sapphire (Al$_{2}$O$_{3}$), substitutional Si on the Al site next to substitutional Si on the Al site, charge +1, spin 1/2, about C1 symmetry, nucleus: O with 1 Si at 1.73 Å and 3 Al at 1.89 to 2.07 Å, 1.73 Å from the atom with the most spin; DD-PBE0 on HSE06 geometries (remark: this charge is never the stable one); isotropic ¹⁷O hyperfine coupling a: -91.4 MHz; axial ¹⁷O hyperfine coupling b (A∥ = a + 2b): -8.16 MHz; net spin on the atom (in its Voronoi cell): 0.053 electrons